Simulation summary

1. B4Ta3 [No. 71]: DFT (PBEsol) (remark: not checked against measurements) combined area of the spin-up and spin-down Fermi surfaces 29.5 Å⁻², mean Fermi velocity v_F 7.84 ×10⁵ m/s, density of states at the Fermi level 0.254 states/(eV atom)
2. Lu2Ni2Al [Immm]: DFT (PBEsol) (remark: not checked against measurements) combined area of the spin-up and spin-down Fermi surfaces 23.2 Å⁻², mean Fermi velocity v_F 4.79 ×10⁵ m/s, density of states at the Fermi level 0.572 states/(eV atom)
3. Cu2Lu [No. 74]: r²SCAN with spin–orbit coupling (remark: not checked against measurements) combined area of the spin-up and spin-down Fermi surfaces 25.5 Å⁻², mean Fermi velocity v_F 5.97 ×10⁵ m/s, density of states at the Fermi level 0.517 states/(eV atom)